| crystal | space group | system | functional | result |
|---|---|---|---|---|
| rhombohedral LaYAsSb | R3m | - | DFT-PBEsol | near-Fermi-level density of states (DOS, window half-width ≈ 0.4 eV) 0.191 states/eV per atom |
| tetragonal Ti3IrCo2 | P4/mmm | neutral carbon in an interstitial position (C_i), 24-atom simulation cell | DFT-HSE06 | near-Fermi-level density of states (DOS, window half-width ≈ 0.4 eV) 0.329 states/eV per atom; spin polarisation in the vicinity of the Fermi level 45.62 %; maximum spin magnetic moment on a single atom 1.717 Bohr magnetons |
| tetragonal WMo2O6 | P42/mnm | - | DFT-HSE06 | near-Fermi-level density of states (DOS, window half-width ≈ 0.4 eV) 0.250 states/eV per atom |
| RuRh7Pt4 | P-3m1 | - | rev-vdW-DF2 | near-Fermi-level density of states (DOS, window half-width ≈ 0.4 eV) 1.418 states/eV per atom |